First-principles data

crystal  symmetry  case  theory  remark  highest phonon wavenumber at q = 0 (without LO–TO splitting) [cm-1]
WGe  P213  -  SevenNet-l3i5 (machine-learned potential)  without LO-TO splitting  233
Na8SF6  R-3, rhombohedral  -  PET-MAD-S 1.6 (machine-learned potential)  without LO-TO splitting  337
K2PbGeBr6  R3, rhombohedral  at 6 GPa  LDA  without LO-TO splitting  207
CuNb2Sb3  P-4m2, tetragonal  -  r²SCAN  without LO-TO splitting  223